DFT results

| crystal | system | method | remark | tungsten 4f7/2 electron binding energy below the Fermi level after calibration against a single experimental peak [eV] | ΔBE(W 4f7/2) vs. the substrate peak [eV] | W 4f7/2 core-level shift excluding final-state screening, relative to the same line of the substrate [eV] | W 4f7/2 XPS shift due to final-state effects, measured from the substrate's own peak [eV] |
|---|---|---|---|---|---|---|---|
| pristine W(110) | surface W atom (bonded to 10 W, and to Hf of the adsorbate; level with the adsorbate-free surface's top heavy atom) beside the adsorbed product of the step HfCl4 → HfCl3* + Cl*, θ = 0.88 nm⁻² | r2SCAN ΔSCF on r2SCAN+rVV10 geometries | its lab check passed, but had no case like this; the product may have lower forms | 30.86 | -0.53 | -0.47 | -0.06 |